DFT results

Calculations on the In0.375Al0.625As/In0.4375Al0.5625As0.875P0.125 heterojunction on InP(001) with HSE06 with spin–orbit coupling yield an electron barrier from the first layer into the second of -0.042 eV, a hole barrier from the first layer into the second of 0.027 eV, a calculated first layer's gap of 1.611 eV and a calculated second layer's gap of 1.596 eV.
Calculations on Au(111) bonded to SiC(11−20) (4H structure) with r²SCAN+rVV10 (remark: this method failed its lab check) yield a work of separation of 2.27 J/m² and a work of adhesion (at most twice the metal's surface energy) of 2.27 J/m². As measured, Au on SiC has a work of adhesion of 0.26 J/m² (1423 K, liquid metal).
Calculations on a film of trigonal La2O3(0001) on AlInP2(100) [zincblende (110)] with r²SCAN+rVV10 with HSE06 band edges yield a valence offset (film less substrate) of -2.32 eV and a conduction offset (film less substrate) of 0.77 eV.
Calculations on Ti5Ge3 on AlN(0001) with DFT-r2SCAN yield an interface energy of 2.45 J/m².
Calculations on Tm(0001) deposited on GaF3(0001) with r²SCAN+rVV10 (remark: this method failed a lab check: work of separation) yield a work of separation of 5.05 J/m².
With r²SCAN+rVV10, we obtain for R-3m LiPb(11-20) on F-43m GaN(110) (remark: this method failed a lab check: work of separation) a work of separation of 1.33 J/m².
Calculations on Pt(001) bonded to TiO2(001) (anatase structure) with r²SCAN+rVV10 (remark: this method failed a lab check: a work of adhesion's change between two substrates) yield a work of separation of 1.43 J/m², a work of adhesion (at most twice the metal's surface energy) of 1.43 J/m² and a contact angle of 115 degrees.
With dielectric-dependent PBE0, we obtain for a-Sc2Si2O7 on a GaN substrate (remark: a learned potential made the glass) a calculated insulator gap of 7.460 eV.